Computed values

CsCo2Sb2 (I4/mmm) / DFT-r2SCAN / ΔH_f -0.12 eV/atom
Cs2InCl4 (C2/m) / DFT-HSE06 / theoretical minimum vertical gap between the valence and conduction bands 2.32 eV